Calculated properties

H/Si(100)-(2×1) at 1 ML coverage (one H on each dimerized Si), band of the Si-H stretch of SiH bonded to three Si (one mode per cell) at the reacting site before the step Si-H* + HfCl4 → Si-Cl* + HfHCl3, cell covering 1.2 square nanometres | PBEsol (remark: not checked against measurements; rough, from few k-points) | infrared intensity (per cell, summed over both in-plane directions): 19 km/mol
(101) surface of α-cristobalite SiO₂ with 4.9 Q³ silanols/nm², band of the O-H stretch of hydrogen-bonded OH bonded to Mo and Si (one mode per cell) at the reacting site after the step Mo(CO)6 → Mo(CO)5* + CO, cell covering 1.6 square nanometres | rev-vdW-DF2 (remark: not checked against measurements; the product may have lower forms) | infrared intensity (per cell, field normal to the surface): 3.3 km/mol
β-Si3N4(0001) with 6.0 NH2 and 6.0 NH per nm², band of the umbrella of CH3 bonded to N (mixed with the antisymmetric deformation of CH3 bonded to Si; 2 modes per cell) at the reacting site after the step N-H* + SiMe3(NMe2) → N-SiMe2(NMe2)* + CH4, 1.5 nm² cell | r²SCAN+rVV10 (remark: not checked against measurements; the product may have lower forms) | infrared intensity (per cell, field normal to the surface): 1.2 km/mol
hydroxylated monoclinic HfO2(-111), with 2.3 terminal OH and 2.3 bridging OH per nm², band of the bend of OH bonded to two Hf (the highest in wavenumber of 4 such; one mode per cell) at the reacting site after the step O-H* + SiMe3(NMe2) → O-SiMe3* + HNMe2, 1.3 nm² cell | PBEsol (remark: not checked against measurements; the product may have lower forms; rough, from few k-points) | infrared intensity (per cell, summed over both in-plane directions): 98 km/mol
hydroxylated α-Al₂O₃(0001) surface with 15.3 bridging OH groups per nm², band of the Al-O stretch of OH bonded to two Al (3 modes per cell) at the reacting site after the step O-H* + Hf(MeCp)2Me(OMe) → O-Hf(MeCp)2(OMe)* + CH4, cell covering 1.4 square nanometres | r²SCAN+rVV10 (remark: not checked against measurements; the product may have lower forms) | infrared intensity (per cell, field normal to the surface): 120 km/mol
AlN(101̄0) fully covered with Al–NH₂ and N–H groups (one adsorbate per top-layer Al or N), band of the Mo-O stretch of O bonded to Mo (mixed with the twist of NH2 bonded to Al and Mo; bend of NH bonded to three Al; the lower in wavenumber of 2 such; one mode per cell) at the reacting site after the step N-H* + MoO2Cl2 → N-MoO2Cl* + HCl, cell covering 0.9 square nanometres | PBEsol (remark: not checked against measurements; the product may have lower forms; rough, from few k-points) | infrared intensity (per cell, summed over both in-plane directions): 370 km/mol
Si₀.₅Ge₀.₅(100)-(2×1) at 1 ML H coverage (one H on each dimer atom), band of the bend of SiH bonded to two Ge and Si (mixed with the bend of SiH bonded to three Ge; 5 modes per cell), cell covering 1.2 square nanometres | PBEsol (remark: not checked against measurements; one random arrangement of the alloy) | infrared intensity (per cell, field normal to the surface): 0.4 km/mol
hydroxylated wurtzite ZnO(0001), with 5.6 bridging OH per nm², band of the bend of OH bonded to three Zn (the higher in wavenumber of 2 such; one mode per cell) at the reacting site after the step O-H* + MoO2Cl2 → O-MoO2Cl* + HCl, 1.1 nm² cell | PBEsol (remark: not checked against measurements; the slab has an unscreened polarization field; the product may have lower forms) | infrared intensity (per cell, field normal to the surface): 0.1 km/mol
H/Ge(100)-(2×1) at 1 ML coverage (one H on each dimerized Ge), band of the antisymmetric deformation of CH3 bonded to N (mixed with the antisymmetric deformation of CH3 bonded to C; scissor of CH2 bonded to C and N; the higher in wavenumber of 2 such; 4 modes per cell) at the reacting site after the step Ge-H* + Hf(NEtMe)4 → Ge-Hf(NEtMe)3* + HNEtMe, cell covering 1.3 square nanometres | PBEsol (remark: not checked against measurements; the product may have lower forms; rough, from few k-points) | infrared intensity (per cell, summed over both in-plane directions): 34 km/mol